Simulation summary

Task: estimate the DFT-HSE06 result for Ti3Bi4O12 (space group #9).
Answer: formation energy -2.12 eV/atom

Task: estimate the DFT-r2SCAN result for GaZn2MgNaO5 (space group #4).
Answer: formation energy -2.04 eV/atom

Q: What does DFT-r2SCAN give for Co4GeP3 (space group P21/m)?
A: The formation energy is -0.43 eV/atom.

Task: estimate the DFT-r2SCAN result for RbTi2N3 (space group P-3m1).
Answer: formation energy -1.33 eV/atom

Task: estimate the DFT-r2SCAN result for NaTa12Nb4W5TeSe (space group P4mm).
Answer: formation energy -0.17 eV/atom

Q: What does r2SCAN+U+rVV10 give for Sr3CuO6 (space group #14)?
A: The formation energy is -2.08 eV/atom.

Q: What does DFT-r2SCAN give for alpha-PbO2-type SnO2?
A: The formation energy is -1.85 eV/atom.
When SnO2 (tetragonal, P42/mnm) is measured, the formation enthalpy is -577.6 kJ/mol, or -1.995 eV/atom (298.15 K).

Task: estimate the r2SCAN+rVV10 result for Sn(OH)F3 (space group P21/m).
Answer: formation energy -2.12 eV/atom

Q: What does r2SCAN+rVV10 give for CsHf16C12Sb8 (space group P-3m1)?
A: The formation energy is -0.93 eV/atom.

Q: What does DFT-r2SCAN give for Ac2O3 (space group #164)?
A: The formation energy is -3.60 eV/atom.

Q: What does DFT-r2SCAN give for Nb3CeO9 (space group #33)?
A: The formation energy is -3.12 eV/atom.

Task: estimate the DFT-r2SCAN result for MnTi (space group #221).
Answer: formation energy -0.12 eV/atom

Task: estimate the r2SCAN+rVV10 result for RbYHf2O6 (space group P4/mmm).
Answer: formation energy -3.42 eV/atom

Task: estimate the r2SCAN+rVV10 result for TaNaTe2 (space group #157).
Answer: formation energy -0.62 eV/atom

Task: estimate the DFT-r2SCAN result for Tl4Sr8InNb10ReO40 (space group P4/m).
Answer: formation energy -2.78 eV/atom

Task: estimate the r2SCAN+rVV10 result for CuPt6Te (space group #225).
Answer: formation energy 0.03 eV/atom

Task: estimate the r2SCAN+rVV10 result for CaGa2AlAs3 (space group R3m).
Answer: formation energy -0.72 eV/atom

Task: estimate the r2SCAN+rVV10 result for Zr2InCuS6 (space group #2).
Answer: formation energy -1.29 eV/atom

Q: What does r2SCAN+rVV10 give for ordered MgIn0.2Al1.8Te4 (space group #82)?
A: The formation energy is -0.67 eV/atom.

Task: estimate the DFT-r2SCAN result for AlCu5PtRbAs2 (space group #156).
Answer: formation energy -0.28 eV/atom

Q: What does DFT-r2SCAN give for Pt3Pd3Na2GeSi3 (space group #65)?
A: The formation energy is -0.66 eV/atom.

Task: estimate the DFT-r2SCAN result for Al4IrLuGeSi (space group #160).
Answer: formation energy -0.61 eV/atom

Q: What does r2SCAN+rVV10 give for Sr7Bi2S10 (space group C2) (no spin)?
A: The formation energy is -1.88 eV/atom.

Task: estimate the DFT-r2SCAN result for RuTc2V2Ti (space group #65).
Answer: formation energy -0.54 eV/atom